Calculated properties

With HSE06, we obtain for a Fe interstitial defect (Fe$_{i}$) in corundum (Al$_{2}$O$_{3}$) (charge +1, spin 3/2, about Ci symmetry, nucleus: Al with 6 O at 1.84 to 1.98 Å, 3.69 Å from the atom with the most spin, mean of 2 alike) an aluminum-27 nuclear quadrupole coupling eQV_zz/h of -2.69 MHz, an asymmetry parameter of the electric-field-gradient (EFG) tensor of 0.81, an integrated spin magnetization in the atom's Voronoi volume of 0.002 electrons and a p-projected spin magnetization within the atom's PAW sphere of 0.001 electrons.
With r²SCAN on HSE06 geometries, we obtain for a H interstitial defect (H$_{i}$) in AlN (charge 0, spin 1/2, about C3v symmetry, nucleus: Al with 4 N at 1.89 to 1.90 Å, 2.45 Å from the atom with the most spin, mean of 3 alike) (remark: this charge is never the stable one) an aluminum-27 nuclear quadrupole coupling eQV_zz/h of 1.38 MHz and an integrated spin magnetization in the atom's Voronoi volume of -0.001 electrons.